compound  space group  system  functional  remark  substitution energy [eV]
layered hexagonal AlN  P63/mmc  Ga substituting for Al, 1 in 16  PET-MAD-S 1.6 (machine-learned potential)  -  2.3
SiGe2N4  P1, #1  aluminum-for-germanium substitution (site 6 of 8), 1 of 8 replaced  DFT (PBEsol)  -  -0.7
ordered MoS0.5Se1.5  P3m1, #156  bismuth-for-molybdenum substitution (next to 6 Se), 1 of 8 replaced  PET-OMat-S+D3(BJ) (machine-learned potential)  -  5.0
Sn5Ge3  P-43m  As substituting for Ge, 1 in 12  DFT (PBEsol)  doubtful  0.1
InS (indium(II) sulfide)  -  iodine-for-sulfur substitution in a sheet, 1 of 18 replaced  DFT (PBE)  doubtful: it includes the strain energy of another functional's geometry  1.2
Zr2CN  P-3m1, #164  chlorine-for-carbon substitution (site 2 of 2), 1 of 9 replaced  DFT-LDA  doubtful: it includes the strain energy of another functional's geometry  -0.3
LiH (lithium hydride)  R-3m, #166  lead-for-lithium substitution, doped at 1 in 16, biaxially strained by -2.4% in the (111) plane  WC  doubtful: it includes the strain energy of another functional's geometry  4.8
CuAu-ordered In0.5Ga0.5P  -  sulfur-for-phosphorus substitution, 1 of 16 replaced  PET-OMat-S (machine-learned potential)  -  -0.3
PbSnSeTe  R3m, #160  bismuth-for-tin substitution, 1 of 7 replaced  DFT (PBEsol)  doubtful: it includes the strain energy of another functional's geometry  0.3
Ba2ZrRuO6  P4/mmm  Cs substituting for Ba, 1 in 8  r2SCAN meta-GGA  -  3.9
Cd3Hg3Se2Te4  P1  Ag substituting for Hg (site 1 of 3), 1 in 6  r2SCAN meta-GGA  -  0.5
zinc-blende MgSe  F-43m  In substituting for Mg, 1 in 27  r2SCAN meta-GGA  doubtful: it includes the strain energy of another functional's geometry  2.7
MgTa2O6  P42/mnm  Ir substituting for Ta, 1 in 8  PET-OMat-S (machine-learned potential)  -  8.4
ordered Sn0.5Ge0.5  P-3m1, #164  antimony-for-germanium substitution, 1 of 18 replaced  MACE-MPA-0 (machine-learned potential)  -  0.0
Rb3Cr2Cl9  P6_3/mmc, #194  tantalum-for-chromium substitution, 1 of 4 replaced  r2SCAN+rVV10  -  1.1
2H-WS2  P63/mmc  N substituting for S, under +2% of biaxial strain in the (0001) plane, 1 in 16  r2SCAN meta-GGA  doubtful: it includes the strain energy of another functional's geometry  1.6
ThSiS  I4/mmm  As substituting for Si, 1 in 10  MACE-MPA-0 (machine-learned potential)  -  -0.7
TiHfCN  P4mm, #99  boron-for-nitrogen substitution (next to 1 Hf and 5 Ti), 1 of 8 replaced  r2SCAN meta-GGA  -  2.6
Ta6C2N  P312, #149  boron-for-carbon substitution (site 1 of 2), 1 of 6 replaced  SevenNet-0 (machine-learned potential)  -  0.3
cubic perovskite KZnF3  Pm-3m  Cu substituting for Zn, 1 in 8  MACE-MPA-0 (machine-learned potential)  -  2.5
In2AlAs2Sb  P3m1, #156  silicon-for-aluminum substitution, 1 of 4 replaced  PBE+D3  doubtful: it includes the strain energy of another functional's geometry  1.4
K2AgBiSb2  P-4m2, #115  hafnium-for-bismuth substitution, 1 of 4 replaced  DFT (PBE)  -  -1.5
rutile-type ruthenium oxide  -  aluminum-for-ruthenium substitution, 1 of 8 replaced  DFT (PBE)  -  -4.2
RbMnSb  P4/nmm, #129  vanadium-for-manganese substitution, biaxially strained by -1.5% in the ordered crystal's own (001) plane, 1 out of 8  BLYP  doubtful: it includes the strain energy of another functional's geometry  0.6
In2Ga2AlSb5  Cm, #8  mercury-for-indium substitution (site 2 of 2), 1 of 6 replaced  DFT (PBE)  -  0.7
CuPt-ordered InGaAs2  R3m  Zn substituting for In, 1 in 7  DFT (PBE)  doubtful: it includes the strain energy of another functional's geometry  0.4
Pt3PdGe2Si2  Pm, #6  gallium-for-silicon substitution (8-fold site), 1 of 8 replaced  SevenNet-l3i5 (machine-learned potential)  -  0.0
NiAs-type manganese(II) selenide  -  gold-for-manganese substitution, 1 of 18 replaced  DFT (PBE)  -  1.6
BaTaO3  Pm-3m, #221  strontium-for-barium substitution, 1 of 8 replaced  DFT (PBEsol)  doubtful: it includes the strain energy of another functional's geometry  0.1
ordered Cd0.75Zn0.25Se  P-43m, #215  antimony-for-selenium substitution, 1 of 16 replaced  PBE+D3(BJ)  doubtful: it includes the strain energy of another functional's geometry  2.3
Zn2HfSnO6  R3, #146  aluminum-for-zinc substitution (site 1 of 2), 1 of 8 replaced  DFT (PBEsol)  -  -2.1
Al2NP  R3m, #160  silicon-for-phosphorus substitution, 1 of 7 replaced  DFT (PBEsol)  doubtful  2.2